Simulation summary

compound	space group	functional	mean distance d_avg of the 12 nearest atoms from the Sn site [Å]
monoclinic SnIn	C2/m, no. 12	DFT-PBEsol	3.330
Mg2HgIn2Sn	Pm	DFT-PBEsol	3.229